Crystal	Case	Method	Remark	Result
amorphous InGaZnO4	Zn atom (neighbours O at 1.92, 2.00 and 2.01 Å; H at 1.75 Å; nearest metal In at 2.96 Å; 1.75 Å from the defect) at interstitial H (charge -1; as H on metal; nearest metals Zn at 1.7 Å, In at 2.1 Å, Zn at 2.9 Å, Ga at 3.0 Å and In at 3.2 Å)	r2SCAN	such values missed their lab check; a learned potential made the glass; usually not the lowest form at this charge; includes a lasting rearrangement of the glass; the sign means little, as η is near 1	⁶⁷Zn quadrupolar coupling constant C_Q 27.1 MHz; electric field gradient asymmetry parameter 1
amorphous In-Zn mixed oxide with a molar In-to-Zn ratio of 1:5	Zn atom (bonded to 4 O; 2.94 Å from the defect) at an O vacancy (charge +2; the missing O was bonded to 4 Zn; nearest metals Zn at 1.9 Å, Zn at 2.0 Å, Zn at 2.1 Å, Zn at 2.5 Å and Zn at 2.9 Å)	HSE06 on r2SCAN geometries	such values missed their lab check; a learned potential made the glass	⁶⁷Zn quadrupolar coupling constant C_Q 17.7 MHz
a-InGaZnO (In:Ga:Zn = 2:1:2)	Zn atom (bonded to 4 O at 1.92 to 2.07 Å), defect-free, quenched sample 1	r2SCAN	such values missed their lab check; a learned potential made the glass	⁶⁷Zn quadrupolar coupling constant C_Q -22.7 MHz; electric field gradient asymmetry parameter 0.36
amorphous In-Ga-Zn oxide (In:Ga:Zn = 2:2:1)	Zn atom (bonded to 5 O at 1.97 to 2.30 Å), defect-free, quenched sample 4	r2SCAN with semicore states	such values missed their lab check; a learned potential made the glass	⁶⁷Zn quadrupolar coupling constant C_Q 18.7 MHz
amorphous In-Zn mixed oxide with a molar In-to-Zn ratio of 1:3	Zn atom (bonded to 3 O and 2 H; to 4 O without the defect; 1.70 Å from the defect) at an O vacancy holding two H (charge 0; as two H on metals; the missing O was bonded to 1 In and 3 Zn; nearest metals Zn at 1.9 Å, Zn at 2.1 Å, Zn at 2.2 Å, In at 2.3 Å and Zn at 3.0 Å)	LAK on r2SCAN geometries	such values missed their lab check; a learned potential made the glass	⁶⁷Zn quadrupolar coupling constant C_Q -18.6 MHz
amorphous In-Ga-Zn oxide (In:Ga:Zn = 2:1:1)	Zn atom (bonded to 5 O; to 4 O without the defect; 2.56 Å from the defect) at interstitial H (charge -1; as a hydroxyl; nearest metals Zn at 2.5 Å, Zn at 2.6 Å, Ga at 2.7 Å, In at 2.8 Å and Ga at 3.0 Å)	HSE06 on r2SCAN geometries	such values missed their lab check; a learned potential made the glass; the structure isn't a minimum in HSE06; metals trap two of the electrons, and in HSE06 such forms are almost never as stable as charge +1; includes a lasting rearrangement of the glass	⁶⁷Zn quadrupolar coupling constant C_Q -22.0 MHz
amorphous In-Ga-Zn oxide (In:Ga:Zn = 1:3:6)	Zn atom (bonded to 4 O; 3.86 Å from the defect) at an O vacancy (charge +2; the missing O was bonded to 4 Zn; nearest metals Zn at 2.2 Å, Zn at 2.3 Å, Zn at 2.5 Å, Zn at 2.6 Å and Zn at 2.7 Å)	r2SCAN	such values missed their lab check; a learned potential made the glass	⁶⁷Zn quadrupolar coupling constant C_Q 26.4 MHz; electric field gradient asymmetry parameter 0.05
amorphous In-Ga-Zn oxide (In:Ga:Zn = 1:2:1)	Zn atom (bonded to 4 O; to 5 O without the defect; 3.05 Å from the defect) at interstitial H (charge -1; as a hydroxyl; nearest metals Ga at 2.4 Å, In at 2.5 Å, Ga at 2.8 Å, Ga at 2.9 Å and In at 3.0 Å)	r2SCAN	such values missed their lab check; a learned potential made the glass; it may ionize in a larger cell; metals trap two of the electrons, and in HSE06 such forms are almost never as stable as charge +1; includes a lasting rearrangement of the glass	⁶⁷Zn quadrupolar coupling constant C_Q 29.6 MHz; electric field gradient asymmetry parameter 0.85
a-InGaZnO (In:Ga:Zn = 1:1:4)	Zn atom (bonded to 4 O at 1.96 to 2.06 Å), defect-free, quenched sample 4	r2SCAN	such values missed their lab check; a learned potential made the glass	⁶⁷Zn quadrupolar coupling constant C_Q 22.8 MHz; electric field gradient asymmetry parameter 0.65
amorphous In-Ga-Zn oxide (In:Ga:Zn = 1:3:2)	Zn atom (with a share of the trapped electrons; neighbours O at 1.92, 1.92 and 1.98 Å; nearest metal Ga at 2.51 Å; 4.36 Å from the defect) at an O vacancy holding one H (charge -1; as H on metal; the missing O was bonded to 2 In, 1 Ga and 1 Zn; nearest metals In at 2.0 Å, In at 2.2 Å, Ga at 2.2 Å, Zn at 2.3 Å and Ga at 3.5 Å)	HSE06 on r2SCAN geometries	such values missed their lab check; a learned potential made the glass; metals trap two of the electrons, and in HSE06 such forms are almost never as stable as charge +1	⁶⁷Zn quadrupolar coupling constant C_Q -13.9 MHz; electric field gradient asymmetry parameter 0.12
amorphous In-Ga-Zn oxide (In:Ga:Zn = 5:1:6)	Zn atom (bonded to 4 O and 1 H; to 5 O without the defect; 1.87 Å from the defect) at an O vacancy holding one H (charge -1; as H on metal; the missing O was bonded to 1 In, 1 Ga and 2 Zn; nearest metals Zn at 2.0 Å, In at 2.1 Å, Zn at 2.3 Å, Ga at 2.4 Å and Zn at 2.9 Å)	r2SCAN	such values missed their lab check; a learned potential made the glass; it may ionize in a larger cell; metals trap two of the electrons, and in HSE06 such forms are almost never as stable as charge +1	⁶⁷Zn quadrupolar coupling constant C_Q -13.0 MHz; electric field gradient asymmetry parameter 0.52
amorphous In-Zn mixed oxide with a molar In-to-Zn ratio of 1:2	Zn atom (bonded to 4 O; 2.54 Å from the defect) at interstitial H (charge -1; as a hydroxyl; nearest metals Zn at 2.5 Å, Zn at 2.5 Å, Zn at 2.6 Å, Zn at 2.6 Å and In at 2.7 Å)	HSE06 on r2SCAN geometries	such values missed their lab check; a learned potential made the glass; it may ionize in a larger cell; metals trap two of the electrons, and in HSE06 such forms are almost never as stable as charge +1	⁶⁷Zn quadrupolar coupling constant C_Q -18.2 MHz
amorphous In-Zn mixed oxide with a molar In-to-Zn ratio of 1:1	Zn atom (bonded to 4 O; 3.67 Å from the defect) at an O vacancy (charge 0; the missing O was bonded to 2 In and 1 Zn; nearest metals Zn at 1.7 Å, In at 1.7 Å, In at 2.1 Å, In at 3.2 Å and In at 3.4 Å)	HSE06 on r2SCAN geometries	such values missed their lab check; a learned potential made the glass	⁶⁷Zn quadrupolar coupling constant C_Q -24.0 MHz
amorphous In-Ga-Zn oxide (In:Ga:Zn = 3:1:2)	Zn atom (bonded to 4 O; 2.86 Å from the defect) at an O vacancy (charge +2; the missing O was bonded to 1 In and 2 Zn; nearest metals Zn at 2.2 Å, In at 2.6 Å, Zn at 2.9 Å, Zn at 3.2 Å and In at 3.2 Å)	LAK on r2SCAN geometries	such values missed their lab check; a learned potential made the glass	⁶⁷Zn quadrupolar coupling constant C_Q -21.7 MHz
amorphous Ga-Zn mixed oxide with a molar Ga-to-Zn ratio of 1:1	Zn atom (bonded to 4 O; 2.03 Å from the defect) at an O vacancy (charge +2; the missing O was bonded to 1 Ga and 3 Zn; nearest metals Zn at 2.0 Å, Zn at 2.3 Å, Zn at 2.5 Å, Ga at 3.2 Å and Ga at 3.2 Å)	LAK on r2SCAN geometries	such values missed their lab check; a learned potential made the glass; includes a lasting rearrangement of the glass	⁶⁷Zn quadrupolar coupling constant C_Q 53.7 MHz
amorphous Ga-Zn mixed oxide with a molar Ga-to-Zn ratio of 1:5	Zn atom (bonded to 4 O; 3.01 Å from the defect) at interstitial H (charge +1; as a hydroxyl; nearest metals Zn at 2.3 Å, Zn at 2.4 Å, Zn at 2.5 Å, Zn at 2.7 Å and Zn at 3.0 Å)	r2SCAN	such values missed their lab check; a learned potential made the glass	⁶⁷Zn quadrupolar coupling constant C_Q 22.9 MHz; electric field gradient asymmetry parameter 0.58